Computed values

r²SCAN gives L21 GaCo2Hf an enthalpy of formation of -0.4 eV per atom. PBEsol gives SnGeSi [#156] (biaxially strained by +1% in the (0001) plane) a density of states N(E) averaged over approximately EF ± 0.2 eV of 0.047 states/eV per atom, an elastic strain energy of 2.195 meV/atom and an average in-plane stress (σxx + σyy)/2 (tensile > 0) of 1.359 GPa.